{"formula": "BaBi2O4", "sg": "#166", "case": "sheet, 2-layer slab", "xc": "GGA-PBEsol", "conduction band minimum below the vacuum level [eV]": 2.12}
{"formula": "SnGe2SiTe4S4", "sg": "P2", "xc": "GGA-PBEsol", "mean Te–neighbor distance (2 nearest neighbors) [Å]": 2.601, "mean S–neighbor distance (2 nearest neighbors) [Å]": 2.283}
{"formula": "FeCo6Pd2", "sg": "#12", "xc": "GGA-PBEsol", "E_f [eV/atom]": 0.06}
{"formula": "CsH2N", "sg": "P21/m", "case": "(110) surface, 9.6 Å film", "xc": "SCAN", "VBM depth below vacuum [eV]": 2.99}
{"formula": "Al2S2Te", "sg": "#109", "xc": "WC", "theoretical band gap [eV]": 2.58}
{"formula": "Ca3Mg2Ag", "sg": "#123", "xc": "HSE", "DOS within ~0.2 eV of EF [states/eV per atom]": 0.652}
{"formula": "BiSBr", "sg": "#11", "case": "sheet, layer number N = 1", "xc": "TASK", "conduction-band effective mass [m₀]": 0.36}
{"formula": "Ca2MgRuO6", "sg": "#12", "case": "neutral Mg-on-Ru antisite, 40-atom host supercell", "xc": "HSE", "remark": "doubtful: the average over energy may be far from the value at the Fermi level itself, and can even change the other way", "DOS within ~0.4 eV of EF [states/eV per atom]": 0.078, "spin polarisation near the Fermi level [%]": 95.85}
{"formula": "(311)-oriented L12 VIr3 surface", "case": "6.9 Å thick film", "xc": "r²SCAN+SOC", "WF [eV]": 4.82}
{"formula": "Sr2Au2Sb", "sg": "Immm", "case": "(010) surface, 9.9 Å film", "xc": "GGA-PBEsol", "surface energy [J/m2]": 0.56}
{"formula": "BaRuIrAs2", "case": "(100) film, thickness of about 8 Å, with substitution of the outermost Ru by Rh", "xc": "LDA", "DOS within ~0.2 eV of EF [states/eV per atom]": 0.561}
{"formula": "Au2Ag7", "sg": "#189", "case": "Pt substitutional on Ag (11-fold site), on 1 of 21 sublattice sites", "xc": "HSE", "energy of substitution [eV]": -0.14}
{"formula": "Sr2CaMg3", "sg": "#123", "xc": "GGA-PBEsol", "DOS within ~0.2 eV of EF [states/eV per atom]": 0.869}
{"formula": "(11-20)-oriented BaIrSbO6 surface", "sg": "#149", "case": "5.3 Å thick film", "xc": "BLYP", "conduction band minimum below the vacuum level [eV]": 4.09}
{"formula": "Ru6Pt", "sg": "#12", "case": "neutral Pt vacancy defect, 35-atom supercell, Ru-rich conditions", "xc": "GGA-PBEsol", "formation energy E_f [eV]": 3.25}
{"formula": "YZnAsO", "sg": "R-3m", "xc": "GGA-PBEsol", "E_f [eV/atom]": -1.85}